First-principles data

HSEsol predicts that D019 Co$_3$W (biaxially strained by +1.2% in the (0001) plane) (remark: doubtful) has an energy relative to the unstrained cell of 6.783 meV/atom and a mean in-plane stress, positive in tension of 7.752 GPa.
SevenNet-l3i5 (machine-learned potential) predicts that Ag$_5$ScAs (#123) (biaxially strained by +2% in the (001) plane) has an energy relative to the unstrained cell of 2.970 meV/atom and a mean in-plane stress, positive in tension of 1.174 GPa.